| Formula | Symmetry | Theory | Formation energy from the elements [eV/atom] |
|---|---|---|---|
| ZrSc4N2 | R-3m | r²SCAN | -1.19 |